Q: What does PBEsol ΔSCF on r2SCAN+rVV10 geometries give for a surface O atom (bonded to 2 Hf, and to Ta of the adsorbate; 0.6 Å below the adsorbate-free surface's top heavy atom) beside the adsorbed product of the step O-H* + Ta(NMe2)5 → O-Ta(NMe2)4* + HNMe2 on hydroxylated monoclinic HfO2(-111) surface (2.3 terminal OH/nm², 2.3 bridging OH/nm²) (surface coverage 0.76 nm⁻²) (remark: its lab check passed, but had no case like this; the product may have lower forms)?
A: The binding energy Eb of the oxygen 1s level with respect to the vacuum level of the surface without adsorbates (calibrated to one measured line) is 535.21 eV and the O 1s core-level shift with respect to the substrate line is -0.14 eV.

Q: What does r2SCAN ΔSCF on r2SCAN+rVV10 geometries give for a surface O atom (bonded to H and 2 Al, and to Al of the adsorbate; donating 2 H bonds to O; 0.1 Å above the adsorbate-free surface's top heavy atom) beside the adsorbed product of the step O-AlMe(OiPr)* + O3 → O-AlMe(OCMe2-OOOH)* (earlier: AlMe2(OiPr) monomer binds at O-H and loses Me as CH4) on surface-hydroxylated (0001) α-Al2O3 (areal density of bridging OH = 15.3 nm⁻²) (surface coverage 0.73 nm⁻²) (remark: its lab check passed, but had no case like this; the product may have lower forms)?
A: The binding energy Eb of the oxygen 1s level with respect to the vacuum level of the surface without adsorbates (calibrated to one measured line) is 536.26 eV, the O 1s core-level shift with respect to the substrate line is 2.01 eV, the O 1s XPS shift due to initial-state effects, measured from the substrate's own peak is 1.42 eV and the final-state term of ΔEB(O 1s) relative to the substrate peak is 0.59 eV.

Task: estimate the PBEsol ΔSCF on r2SCAN+rVV10 geometries result for a surface O atom (bonded to Si, and to Si of the adsorbate; level with the adsorbate-free surface's top heavy atom) beside the adsorbed product of the step O-SiH2I* + O3 → O-SiHI(OOOH)* (earlier: SiH2I2 binds at O-H and loses I as HI) on OH-terminated α-cristobalite SiO2(101) bearing 4.9 single Si–OH groups per square nanometer (surface coverage 0.61 nm⁻²) (remark: its lab check passed, but had no case like this; the product may have lower forms).
Answer: binding energy Eb of the oxygen 1s level with respect to the vacuum level of the surface without adsorbates (calibrated to one measured line) 538.25 eV and O 1s core-level shift with respect to the substrate line 0.31 eV

Q: What does PBEsol ΔSCF on r2SCAN+rVV10 geometries give for a surface O atom (bonded to O and 3 La; 1.4 Å below the adsorbate-free surface's top heavy atom) beside reacted ClF3 (split into ClF (on La) and 2 × F (on La)) on bare h-La2O3(0001) (surface coverage 0.83 nm⁻²) (remark: its lab check passed, but had no case like this; other products may be lower; a little less sure, as it converged slowly)?
A: The binding energy Eb of the oxygen 1s level with respect to the vacuum level of the surface without adsorbates (calibrated to one measured line) is 536.36 eV.

Task: estimate the PBEsol ΔSCF on r2SCAN+rVV10 geometries result for a surface O atom (bonded to H and Zn, and to Ga of the adsorbate; 0.6 Å above the adsorbate-free surface's top heavy atom) beside the adsorbed product of the step O-Ga(NMe2)2* + H2O → O-Ga(NMe2)(OH)* + HNMe2 (earlier: Ga(NMe2)3 monomer binds at O-H and loses NMe2 as HNMe2) on hydroxylated wurtzite ZnO(0001), with 5.6 bridging OH per nm² (coverage 0.92 per nm²) (remark: its lab check passed, but had no case like this; the slab has an unscreened polarization field; the slab's own field lowers the top's lines by roughly 0.2 eV against the substrate's; the product may have lower forms).
Answer: binding energy Eb of the oxygen 1s level with respect to the vacuum level of the surface without adsorbates (calibrated to one measured line) 535.17 eV and O 1s core-level shift with respect to the substrate line 1.64 eV

Q: What does PBEsol ΔSCF on r2SCAN+rVV10 geometries give for a surface O atom (bonded to Ti, and to Si of the adsorbate; accepting an H bond from O; 0.1 Å above the adsorbate-free surface's top heavy atom) beside the adsorbed product of the step O-H* + Si2Cl6 → O-Si(SiCl3)Cl2* + HCl (SiCl3 = trichlorosilyl) on hydroxylated anatase TiO2(001), with 4.7 terminal OH per nm² (coverage 0.78 per nm²) (remark: its lab check passed, but had no case like this; the real surface's full reconstruction is left out; the product may have lower forms)?
A: The binding energy Eb of the oxygen 1s level with respect to the vacuum level of the surface without adsorbates (calibrated to one measured line) is 536.75 eV and the O 1s core-level shift with respect to the substrate line is 1.06 eV.